Computed values

Compound	Symmetry	System	Functional	Remark	Result
N2 Ta1 Ti1	I4₁/amd	Al dopant on a N site (Al_N), ordered alloy	DFT-r2SCAN	not checked against measurements	solution energy (against bulk Al and N2) 8.17 eV
Ru(0001) + adatom	-	reaction Ru(acac)2* → Ru(acac)2(g) at the added Ru atom (originally bonded to 3 Ru), lateral cell area of 1.57 nm²	rev-vdW-DF2//r²SCAN+rVV10	not checked against measurements; its electronic state is in doubt	desorption energy of the etch product 4.18 eV
dehydrated surface of amorphous SiO₂ bearing strained, exposed Si centers and 1.4 free OH groups per square nanometer	-	reaction SnCl4 → SnCl3* + Cl*, lateral cell area: 1.45 nm²	optB88-vdW//r²SCAN+rVV10	not checked against measurements; one patch of a glass that a learned potential made; the slab has a lower form	reaction energy (from the separated reactants to the adsorbed products) -1.26 eV
the reaction Ta(N(CH3)2)4(NH)* → Ta(N(CH3)2)4* + NH* on N-terminated ε-TaN(10-11)	-	-	r²SCAN+rVV10//rev-vdW-DF2	this method puts whole depositions too far uphill	reaction energy (each species adsorbed separately) -0.37 eV
rock salt GaN with Sc on 45.8% of the cation sites	-	stress-free, one quasi-random Ga26Sc22N48 cell	r²SCAN+rVV10	-	lattice constant a 4.352 Å
bare C54-TiSi₂(001) slab	-	reaction Hf(NMe2)4 → C8H23HfN4* + H* (by C-H scission; Hf(NMe2)4 = tetrakis(dimethylamido)hafnium) at a full inhibitor layer of butanethiol (bound by BuSH → C4H9S* + H*; 5.1 per nm²), less one molecule per cell,, lateral cell area: 1.57 nm²	r²SCAN+rVV10	an unconfirmed saddle; the slab has a lower form	reacting C-H distance at the transition state 2.01 Å; reacting H-Si distance at the transition state 1.66 Å; reacting C-Si distance at the transition state 3.37 Å
Mn_Ni at the Σ3 (112)[11̄0] STGB in CsCl-type NiAl	-	area per solute atom of 0.80 nm²	RPBE	not checked against measurements	Rice-Wang change in the work of separation per solute atom (negative if embrittling) (solute at its most stable site on either fracture surface) -0.04 eV
pristine TiN(100)	-	inhibitor layer of thiophene (bound by thiophene → C4H3S* + ½ H2), 1.78 nm² periodic slab, molecular surface concentration 0.6 nm⁻²	r²SCAN+rVV10	its electronic state is in doubt; this layer may not form	fraction of the surface covered by the molecules' van der Waals spheres 0.15; diameter of the widest opening 12.9 Å; mean height of the molecules' top atoms above the surface 4.7 Å
indium arsenide (InAs)	-	Cr dopant on an In site (Cr_In)	r²SCAN+rVV10	-	Bader charge of the Cr atom (defect charge +1) 1.04 e; Bader charge of the Cr atom (defect charge 0) 1.02 e
H₂O* + O* → 2 OH* on the Si-terminated TaSi₂(101̄2) surface	-	-	harmonic transition-state theory on RPBE//rev-vdW-DF2	-	log10 of the backward rate constant in s⁻¹ (300 °C, per site at unit coverages) 9.2
interstitial Ni in amorphous Si₃N₄	-	charge state -1, EF at midgap, averaged over the lowest-energy site of each cell	DFT-r2SCAN	not checked against measurements; a learned potential made the glass; the guest binds to a flaw of the glass in some cells; charge or spin leaves the guest in some cells	solution energy (against bulk Ni) 1.48 eV; solution energy (against a free Ni atom) -3.12 eV
monoclinic HfO2	P21/c	vacancy of Hf next to interstitial H, in its lowest form at each charge	HSEsol	not checked against measurements	lowest principal value of the elastic dipole (positive if it expands the crystal) (charge -3, Fermi level at the valence band top) 1.4 eV; middle principal value of the elastic dipole (positive if it expands the crystal) (charge -3, Fermi level at the valence band top) 7.5 eV; highest principal value of the elastic dipole (positive if it expands the crystal) (charge -3, Fermi level at the valence band top) 18.5 eV
B–Sn pair (neutral atoms, isolated)	-	lowest electronic state found, head-on collision, vs. center-of-mass energy	scalar-relativistic CCSD(T)	not checked against measurements	distance of closest approach (at 1 eV) 1.633 Å; distance of closest approach (at 3 eV) 1.536 Å; distance of closest approach (at 10 eV) 1.348 Å; distance of closest approach (at 30 eV) 1.107 Å; distance of closest approach (at 100 eV) 0.829 Å; distance of closest approach (at 300 eV) 0.613 Å
H-covered Si(001)-2×1, strained by −1.5% in its plane	-	reaction Ge2H6(g) + H* → GeH3* + GeH4(g) (exchange with a surface group; the molecule's Ge atom gives one of its own H atoms to the leaving group, and takes the surface's) at a surface Si atom, 2.29 nm² cell	transition-state theory on rev-vdW-DF2//r²SCAN+rVV10	not checked against measurements	log10 of the rate of crossing the barrier in s⁻¹ (from the gas at 1 Torr, per free site, 400 °C) -7.5; log10 of the rate of crossing the barrier in s⁻¹ (from the gas at 1 Torr, per free site, 600 °C) -5.1; log10 of the rate of crossing the barrier in s⁻¹ (from the gas at 1 Torr, per free site, 800 °C) -3.5; log10 of the rate of crossing the barrier in s⁻¹ (from the gas at 1 Torr, per free site, 1000 °C) -2.4; log10 of the rate constant of crossing the barrier in s⁻¹ (from the adsorbed state, 400 °C) 1.6; log10 of the rate constant of crossing the barrier in s⁻¹ (from the adsorbed state, 600 °C) 4.3
WSi2	I4/mmm	Li migration by the vacancy mechanism, on Si's site, paired with a vacancy of Si	optB86b-vdW on r²SCAN geometries	not checked against measurements; may not be converged with the cell's size	solute-vacancy binding energy (positive if they attract) -0.44 eV
bare (110) face of tungsten	-	reaction [C4H7O]* + HfI4 → I* + [C4H7O]HfI3* at a full inhibitor layer of butanal (bound by butanal → C4H7O* + ½ H2; 4.0 per nm²), lateral cell area: 1.48 nm²	r²SCAN+rVV10	not checked against measurements; the top may be a constrained point on the way into the layer	transition-state energy (relative to the separated reactants) -0.07 eV
ion-pair production in the gas phase (e + HfHCl → HfCl⁺ + H⁻ + e)	-	-	CCSD(T)//ωB97X-D3(BJ)	not checked against measurements	thermochemical threshold energy at 0 K 9.17 eV
H_i near the Al₂O₃/GaN(0001) interface	-	Ga-face (0001) GaN/amorphous Al₂O₃ interface 1, 5.1 Å on the a-Al₂O₃ side, bonded to 1 O in charge state +1, to 1 Al in charge state -1	DFT-HSE06	one site in one model; the H stays a proton, with its electrons on the stack's own atoms; this method missed its lab check	isotropic Al-27 hyperfine coupling of the atom with the most spin (charge state 0) 650.7 MHz
gas-phase DEA pathway from (COF)₂ to F plus an OCFCO⁻ ion consisting of weakly bound subunits	-	parent molecule: oxalyl fluoride	CCSD(T)//ωB97X-D3(BJ)	not checked against measurements	thermochemical threshold energy at 0 K 2.42 eV
gaseous NiPr	-	name: isopropylnitrene	ωB97M-V without VV10//ωB97X-D3(BJ)	-	dipole moment 2.26 D
inward diffusion of O at the ferromagnetic Ni(111) surface	-	2.1 O atoms/nm², from its most stable site up to 2.15 Å deep to that 2.15 to 4.3 Å deep	RPBE + harmonic transition-state theory on rescaled rev-vdW-DF2 geometries and vibrations	-	log10 of the rate constant in s⁻¹ (200 °C) -4.0; log10 of the rate constant in s⁻¹ (300 °C) -1.1; log10 of the rate constant in s⁻¹ (400 °C) 0.9
wz-AlN with a cation-site In concentration of 4.17%	-	σ = 0, monodomain, single SQS configuration, Al₄₆In₂N₄₈	DFT (LDA)	not checked against measurements	elastic constant C11 386 GPa; elastic constant C12 142 GPa; elastic constant C13 111 GPa; elastic constant C33 367 GPa; elastic constant C44 111 GPa
amorphous InGaZnO4 (cooled at 3 K/ps)	-	O atom (neighbours Zn at 1.95 Å (which has 4 O), Ga at 1.97 Å (4 O), Zn at 2.02 Å (4 O), Zn at 2.18 Å (5 O)), defect-free, quenched sample 2	r²SCAN ΔSCF	not checked against measurements; a learned potential made the glass	core-level O 1s binding-energy shift (relative to its element's mean in the defect-free film) 0.31 eV
RhAl	Pm-3m	(111) surface, outer planes as cut: Al/Rh/Al/Rh at depths of 0.0/0.9/1.7/2.6 Å	RPBE//rev-vdW-DF2	not checked against measurements	work function 4.4 eV